Simulation summary

When atomic Ni adsorbed on Al/Ni-terminated NiAl(110) precovered with 2.4 Ni(Cp) per nm² (1.64 nm² cell) is calculated with rev-vdW-DF2, the minimum Ni(ads)-Ni(surf) bond distance is 2.29 angstrom and the shortest Ni-Al distance (adsorbate Ni, surface Al) is 2.48 angstrom.

When Ni(NO) adsorbed on Ni(111) is calculated with rev-vdW-DF2 (remark: a ligand is bound by another atom than usual), the minimum Ni(ads)-Ni(surf) bond distance is 2.32 angstrom, the shortest N-Ni distance (adsorbate N, surface Ni) is 1.84 angstrom, the Ni-O bond length of the adsorbed species is 1.91 angstrom and the N-O bond length of the adsorbed species is 1.29 angstrom.